DFT results

Within HSE06-D3(BJ)//r2SCAN+rVV10, the reaction O-H* + MoO2Cl2 → O-MoO2Cl* + HCl (first ligand exchange) on 4H-SiC(0001), with one OH on each top Si atom (0.98 nm² supercell) (remark: not checked against measurements; on the hexagonally stacked one of this polytype's two terraces) is found to have an adsorption energy before reaction (negative if bound) of -0.52 eV, a reaction energy (from the separated reactants to the separated products) of -0.44 eV, a reaction energy (from the separated reactants to the separated products, at the best site found) of -0.52 eV, a reaction energy (from the separated reactants to the adsorbed products, before desorption) of -0.78 eV and a desorption energy of the gaseous product of 0.34 eV.

gaseous AlMe2F was studied in PBE0-D3(BJ), where its dipole moment equals 1.95 D, its HOMO energy equals -7.94 eV, its calculated HOMO-LUMO gap equals 7.37 eV, its zero-point energy equals 192.0 kJ/mol, its standard entropy at 298 K equals 345 J/(mol K) and its harmonic wavenumber of the strongest infrared band equals 846 cm-1.

single Mn atom on freestanding 1H-phase WS$_2$ monolayer with two S vacancies on opposite faces at nearest sites (adsorption geometry, 79-atom sheet under periodic boundary conditions) was studied in r2SCAN+rVV10, where its highest filled level relative to the vacuum (on the atom's side) equals -5.34 eV and its lowest empty level relative to the vacuum (on the atom's side) equals -4.11 eV.

Within optB88-vdW//rev-vdW-DF2, the reaction SiCl2CH2CHCH2* → SiClCH2CHCH2* + Cl* on Co/Si-terminated CoSi(100) (remark: the same calculation in rev-vdW-DF2 missed its lab check) is found to have an activation barrier from the adsorbed reactant of 0.40 eV.

Ethanol adsorbed on amorphous SiO$_2$ with 4.1×10¹⁴ OH/cm² (surface cell area 1.45 nm²) was studied in r2SCAN+rVV10 (remark: one patch of a glass that a learned potential made; the slab has a lower form), where its shortest distance from the molecule's O to the surface's H equals 1.59 Å, its shortest distance from the molecule's H to the surface's O equals 1.91 Å and its net Bader charge of the adsorbed molecule equals 0.04 e.

Within PBEsol on r2SCAN geometries, substitutional Ca on the Ga site at the (11$\bar{2}$0) prismatic stacking fault in hexagonal GaN in P6$_3$mc (1/2[1$\bar{1}$01] translation, in the -1 charge state) (remark: not checked against measurements) is found to have a segregation energy (on the site nearest the fault plane, negative if bound) of -0.438 eV.

An O atom (bonded to 2 In, 1 Ga and 1 Zn; 3.52 Å from the defect) at an O vacancy holding one H (charge -1; as H on metal; the missing O was bonded to 2 In and 2 Zn; nearest metals Zn at 1.6 Å, In at 1.9 Å, Zn at 2.3 Å, In at 2.8 Å and Zn at 3.5 Å) in amorphous multicomponent oxide with In, Ga and Zn cations in a mole ratio of 1:1:2 was studied in r2SCAN meta-GGA (remark: such values missed their lab check; a learned potential made the glass; metals trap two of the electrons, and in HSE06 such forms are almost never as stable as charge +1), where its quadrupole coupling C_Q of ¹⁷O equals 2.13 MHz and its field-gradient asymmetry η equals 0.56.

the reaction AlH3Br* → AlH2Br* + H* on Al-terminated γ-TiAl(110) was studied in r2SCAN+rVV10//rev-vdW-DF2 (remark: this method puts whole depositions too far uphill; a bond is so stretched that an adsorbate may be little more than its pieces; the slab's lower magnetic state isn't used), where its reaction energy (each species adsorbed separately) equals -0.32 eV.

the gas-phase reaction Zr(vinyl)Cl3 → ZrHCl3 + C2H2 was studied in ωB97M-V//PBE0-D3(BJ) (remark: not checked against measurements; the saddle lies below the separated products), where its activation enthalpy at 298 K (one step) equals 166.0 kJ/mol, its Gibbs energy of activation at 298 K and 1 bar (one step) equals 168 kJ/mol, its Gibbs energy of activation at 500 K and 1 bar (one step) equals 168 kJ/mol and its Gibbs energy of activation at 700 K and 1 bar (one step) equals 169 kJ/mol.

the polar Pca2₁ phase of Hf$_{0.5}$Zr$_{0.5}$O$_2$ with 18.8 cat.% Ti (zero external stress, random alloy modelled by one Hf$_{13}$Zr$_{13}$Ti$_6$O$_{64}$ SQS) was studied in HSE06 hybrid DFT (remark: not checked against measurements), where its calculated band gap (counting any defect levels) equals 4.66 eV.

Within r2SCAN meta-GGA, a suspended (101)-oriented film, 2.97 nm in thickness, of tetragonal WSi$_2$ in I4/mmm (30 atomic layers thick, terminated on each side by Si 0.99 Å above the next W plane before relaxation, current in the [1$\bar{1}$$\bar{1}$] direction at 300 K) (remark: not checked against measurements) is found to have a ballistic conductance per width (Fermi level shifted by -0.2 eV) of 9.61 G₀/nm, a ballistic conductance per width (Fermi level shifted by -0.1 eV) of 9.16 G₀/nm, a ballistic conductance per width (Fermi level shifted by +0.1 eV) of 8.44 G₀/nm and a ballistic conductance per width (Fermi level shifted by +0.2 eV) of 7.15 G₀/nm.

Within r2SCAN meta-GGA, Zr in hcp Ru at the symmetric tilt grain boundary with boundary plane (10$\bar{1}$1) and rotation axis [1$\bar{2}$10] (energetically preferred site, 0.66 nm² of boundary area per solute atom) is found to have a shortest Zr-Ru distance from the solute of 2.67 Å, a Bader charge of the Zr solute of 1.60 e and a Voronoi volume of the Zr solute of 15.1 Å³.